Simulation summary

Formula  Symmetry  Method  Net magnetic moment [μB per atom]
intermetallic Fe2PtPd  Pmmm, no. 47  revPBE  1.6
gold copper manganese antimonide AuCuMn2Sb2  Cm, no. 8  DFT (PBE)  0.0